Calculated properties

compound	space group	method	remark	result
Hf3ZrN4	Cmmm	LDA	-	DOS near EF (about ±0.2 eV) 0.305 states/eV per atom
In6BiSbTe4	C2/m	WC	doubtful: it includes the strain energy of another functional's geometry	heat of formation -0.21 eV per atom